Simulation summary

With PBEsol, we obtain for the neutral N vacancy (VN) (site 3 of 3) in rhombohedral Ga₆N₅P (space group R3) (cell size N_atoms = 24) (remark: doubtful) a total spin moment m_s of the cell of 0.125 Bohr magnetons and a largest single-site spin moment (m_max) of 0.015 Bohr magnetons.
Calculations on a substitutional Bi impurity at the Ca site (BiCa) in scheelite calcium wolframate (doped with 25% bismuth) with LDA (remark: doubtful: the moment doesn't fit the electron count, so bands are partly filled on this k-mesh) yield a total spin moment m_s of the cell of 0.814 Bohr magnetons and a largest single-site spin moment (m_max) of 0.340 Bohr magnetons.